Computed values

the reaction SiH2I2* → SiH2I* + I* on Si-terminated tetragonal MoSi2(112) precovered with 12.1 O per nm², 1.24 nm² cell; harmonic transition-state theory on optB88-vdW//rev-vdW-DF2 (remark: the same calculation in rev-vdW-DF2 missed its lab check on clean surfaces' barriers; the layer has a lower arrangement that the search missed; the barrier may be too high, as the path starts above the reactants' lowest state; the surface itself rearranges; the layer rearranges into a higher form than its reference, and a lower one may exist; may include a further rebuilding of the surface); log₁₀ of the reaction probability per gas-surface collision at 300 °C, without blocking by the layer -32.3
amorphous indium gallium zinc oxide with an atomic ratio of In:Ga:Zn = 1:1:2, O atom (bonded to 3 In and 1 Zn; 2.07 Å from the defect) at an O vacancy holding one H (charge +1; as H on metal; the missing O was bonded to 3 In and 1 Zn; nearest metals Zn at 1.9 Å, In at 2.2 Å, In at 2.3 Å, In at 2.7 Å and Zn at 3.6 Å); r2SCAN meta-GGA (remark: not checked against measurements; a learned potential made the glass; includes a lasting rearrangement of the glass; without the cell's charged background, about 0.2 eV higher per unit of positive charge; with the core hole its sign may differ); initial-state O 1s core-level binding energy shift relative to the O average in the defect-free film 0.01 eV; change in the atom's initial-state O 1s binding energy on introducing the defect 0.21 eV
TaF$_5$/TaSi$_2$(10-12) (Si-terminated); rev-vdW-DF2 (remark: this method missed its lab check on binding energies); harmonic Gibbs free energy of adsorption at 10 Pa and 200 °C 0.51 eV; harmonic Gibbs free energy of adsorption at 10 Pa and 300 °C 0.75 eV; harmonic Gibbs free energy of adsorption at 10 Pa and 400 °C 0.99 eV
surface reaction CH$_2$CHCH_ads → CHCHCH_ads + H_ads on single-crystal Rh(211); RPBE//rev-vdW-DF2; forward activation barrier from the adsorbed reactant 0.66 eV
solid Zn(Et)2, molecular crystal in the I41md structure, primitive cell of 2 formula units; PBE0-D4//rev-vdW-DF2 (remark: the same calculation in rev-vdW-DF2 missed its lab check on differences between like compounds; melting and decomposition are ignored; this method overstates metal-organics' vapor pressures, on average over tenfold); common logarithm of the equilibrium vapor pressure in Pa at -75 °C -0.5; common logarithm of the equilibrium vapor pressure in Pa at -25 °C 2.7; common logarithm of the equilibrium vapor pressure in Pa at 25 °C 4.8; sublimation temperature at 1 Torr vapor pressure 237 K
diffusion of subsurface B toward the Al/Sc-terminated Al$_3$Sc(111) surface, 1.1 B/nm², subsurface (≤ 2.15 Å deep) → surface, most stable site of each; r2SCAN+rVV10 on rescaled rev-vdW-DF2 geometries (remark: not checked against measurements; a host atom moved far off its site); ZPE-uncorrected overall barrier 0.91 eV
SnO2 (P42/mnm) with F on 1.04% of the O sites (5.7×10²⁰ cm⁻³), periodic array of neutral dopants, at the undoped r2SCAN lattice, no spin-orbit coupling; r2SCAN meta-GGA (remark: the same calculation in HSE06 missed its lab check); absorption-edge blueshift of the pristine host in the rigid-band approximation (RBA) at equivalent electron doping 1.027 eV; m*$_{opt}$ (undoped host, rigid bands, same electron concentration) 0.344 m0; rigid-band unscreened plasma energy of the pristine host at equal electron density 1.52 eV
amorphous HfO$_2$ surface with an OH density of 6.7 nm⁻², reaction [CHO2]* + HfCp(NMe2)3 → NMe2* + [CHO2]Hf(C5H5)(NMe2)2* (HfCp(NMe2)3 = (cyclopentadienyl)tris(dimethylamido)hafnium) at a full inhibitor layer of HCOOH (bound by HCOOH + OH* → CHO2* + H2O; 6.7 per nm²), less one molecule per cell,, 1.19 nm² supercell, gas pressure 10 Pa; transition-state theory on rev-vdW-DF2//r2SCAN+rVV10 (remark: not checked against measurements; from a constrained structure, not a true saddle; one patch of a glass that a learned potential made; the product can fall back, so it assumes a further step that takes 1 s; the top may be a constrained point on the way into the layer; with estimated vibrations); log10 of the net turnover frequency in s⁻¹ at 150 °C, neglecting competing reactions -8.0; log10 of the net turnover frequency in s⁻¹ at 250 °C, neglecting competing reactions -10.4; log10 of the net turnover frequency in s⁻¹ at 350 °C, neglecting competing reactions -11.9
amorphous In-Ga-Zn oxide (In:Ga:Zn = 1:4:1), O atom (bonded to 1 In and 2 Ga; 3.27 Å from the defect) at an O vacancy holding two H (charge +2; as one H on metal and a hydroxyl; the missing O was bonded to 1 In and 2 Ga; nearest metals Ga at 1.6 Å, Ga at 2.0 Å, In at 2.6 Å, Ga at 3.2 Å and Ga at 3.3 Å); LAK on r2SCAN geometries (remark: such values missed their lab check; a learned potential made the glass); ¹⁷O quadrupole coupling constant (C_Q) 4.59 MHz
pristine Ru(0001), tetrakis(tert-butoxo)hafnium adsorbed on a full inhibitor layer of butanethiol (bound by BuSH → C4H9S* + ½ H2; 5.7 per nm²), less one molecule per cell,, supercell area of 1.57 nm²; transition-state theory on r2SCAN+rVV10 (remark: not checked against measurements; with estimated vibrations); log10 k$_{des}$ (k$_{des}$ in s⁻¹) for desorption of the intact molecule at 150 °C 12.3
acid dissociation [Cu(NO$_3$)(H$_2$O)$_5$]⁺(aq) ⇌ [Cu(NO$_3$)(OH)(H$_2$O)$_3$](aq) + H$_2$O + H⁺(aq), ligand, in any protonation state: nitrate; r2SCAN-D4/SMD//B3LYP-D4 with 12 explicit outer waters (remark: the same calculation in ωB97M-V/SMD missed its lab check; the method's mean absolute error on like measurements is 2.6 log units); ionisation constant pKa at 25 °C 3.3
Si(111):Cl with one Cl per top Si, etch step (*Si)3SiCl + H2O(g) + H2O(g) → (*Si)3Si(OH) + HCl(g) + H2O(g) (H2O replacing Cl, with a second H2O as the proton's relay), cell area 1.15 nm²; transition-state theory on ωB97M-V//r2SCAN+rVV10 (remark: r2SCAN+rVV10 missed its lab check on barriers); log10 of the kinetic constant in s⁻¹ for the adsorbed molecule passing over the barrier at 25 °C -4.5; log10 of the kinetic constant in s⁻¹ for the adsorbed molecule passing over the barrier at 250 °C 1.7; log10 of the kinetic constant in s⁻¹ for the adsorbed molecule passing over the barrier at 600 °C 4.9
interstitial H at the coincidence interface of tetragonal MoSi2(110) with N-terminated WC-type TaN(0001), one solute atom per 0.71 nm², matched at 4:9 surface cells, rotated by 0.1°, TaN strained by 2.8% and 2.5%; r2SCAN meta-GGA (remark: not checked against measurements; an idealized interface, with no sites tried inside the TaN); energy of the solute at its most stable segregation site minus that at an interstitial site in bulk MoSi$_2$ -1.92 eV
amorphous In-Zn mixed oxide with a molar In-to-Zn ratio of 1:3, Zn atom (bonded to 4 O; 3.96 Å from the defect) at an O vacancy holding one H (charge +1; as H on metal; the missing O was bonded to 1 In and 3 Zn; nearest metals Zn at 2.0 Å, Zn at 2.0 Å, In at 2.4 Å, Zn at 2.4 Å and Zn at 3.2 Å); LAK on r2SCAN geometries (remark: such values missed their lab check; a learned potential made the glass); ⁶⁷Zn quadrupolar coupling constant C_Q 21.9 MHz
WSi2 (I4/mmm), randomly placed Ge atoms on Si sites, 12.2 per 100 lattice sites, or 18% of the Si sites, atoms at rest, averaged over directions; r2SCAN + Kubo-Greenwood on PBEsol geometries (remark: not checked against measurements; the extrapolation to zero broadening is over 20% unsure; the cells have too few levels near the Fermi level for a sure extrapolation; unreliable and perhaps mostly an artifact, as the method gives even the perfect crystal a sizable resistivity; the host has few or slow carriers, so it may be off severalfold); residual electrical resistivity 2.7 μΩ·cm; ratio of residual resistivity ρ$_0$ to defect content 0.22 μΩ cm per % of sites
an isolated pair of neutral Li and N atoms, lowest electronic state found, head-on collision, by centre-of-mass energy; scalar-relativistic r2SCAN (remark: not checked against measurements); distance of closest approach r$_0$ at E = 1 eV 1.259 Å; distance of closest approach r$_0$ at E = 3 eV 1.156 Å; distance of closest approach r$_0$ at E = 10 eV 0.913 Å; distance of closest approach r$_0$ at E = 30 eV 0.637 Å; distance of closest approach r$_0$ at E = 100 eV 0.4208 Å; distance of closest approach r$_0$ at E = 300 eV 0.274 Å
6-atom Ru cluster on bare β-Si$_3$N$_4$(0001), unreacted adsorbed state; rev-vdW-DF2 (remark: the same calculation in r2SCAN+rVV10 missed its lab check; the surface is metastable, as it has a lower form); energy of the heaped or upright form less the flat-lying form 0.65 eV
clean TiN (100) facet, N,N-dimethylaniline adsorbed, supercell area of 1.16 nm²; RPBE//r2SCAN+rVV10 (remark: not checked against measurements); molecular E$_{ads}$, negative for exothermic adsorption 0.58 eV
interstitial C near the interface of SiO2 on 4H-SiC(1-100), 0.2 Å into the 4H-SiC from interface 1, bonded to 1 C + 1 O at charge +2, bonded to 1 C + 1 O + 1 Si at charge -4; HSE06 hybrid DFT (remark: one site in one model; its depth differs with its charge); integrated spin density in charge state -1 1 μB; minimum bond length at the C atom (C–O bond), charge state -1 1.182 Å; IAO partial charge on C (charge state -1) 0.27 e; highest Hirshfeld atomic spin density, on C, q = -1 0.47 μB
one W atom on free-standing pristine graphene; r2SCAN+rVV10 (remark: this method missed its lab check); E$_b$ at the lowest-energy site, relative to the free atom (positive = bound) 0.59 eV; transition-state energy relative to the isolated atom, for passage through the sheet 5.13 eV; adsorption energy at the most stable site relative to bulk W, negative if more stable than the bulk 7.77 eV; energy relative to bulk W at the transition state for passing through 13.49 eV
gas-phase oxidative addition Rh(EtCp)(CO) + H2 → RhH2(EtCp)(CO); collision theory for hard spheres 5 Å across (remark: not checked against measurements; no saddle was found, and the real rate may be far lower; may be far slower at low pressure); upper limit to log₁₀ k at 100 °C (high-pressure limit, k in cm³ molecule⁻¹ s⁻¹) -8.8; upper limit to log₁₀ k at 200 °C (high-pressure limit, k in cm³ molecule⁻¹ s⁻¹) -8.8; upper limit to log₁₀ k at 300 °C (high-pressure limit, k in cm³ molecule⁻¹ s⁻¹) -8.7; upper limit to log₁₀ k at 400 °C (high-pressure limit, k in cm³ molecule⁻¹ s⁻¹) -8.7
orthorhombic silicon phosphide (Cmc2$_1$, orthorhombic); rev-vdW-DF2 (remark: not checked against measurements); formation energy per atom (from solid Si and black phosphorus) -0.1 eV/atom
vitreous Ta$_2$O$_5$, reaction Ta-O + H2O → Ta-OH + H-O of one molecule with one Ta-O bond, attack on Ta bonded to 6 O, cleaving one typical 2.07 Å bond to O that links 3 Ta, at 106° and 106° to that bond; r2SCAN+rVV10 (remark: a learned potential made the glass; other bonds change too; the attacked bond doesn't fully break); zero-point correction to E$_{TS}$, with the free gas and the empty glass as reference 0.03 eV; ZPVE contribution to the reaction energy ΔE$_r$ (w.r.t. the gas-phase reactant and guest-free glass) 0.12 eV
hafnium disilicide (Cmcm, orthorhombic), off-center N_Si, Si 4c site with nearest-neighbor Si at 2.39 Å; r2SCAN + defect scattering theory (remark: not checked against measurements); Tr(Δρ$_0$)/(3c) (c → 0) 39.6 μΩ cm per at.%; a-axis residual resistivity per atomic percent in the dilute limit 28.7 μΩ cm per at.%; dilute-limit defect resistivity per at.% for current along b 64.0 μΩ cm per at.%; dilute-limit defect resistivity per at.% for current along c 26.0 μΩ cm per at.%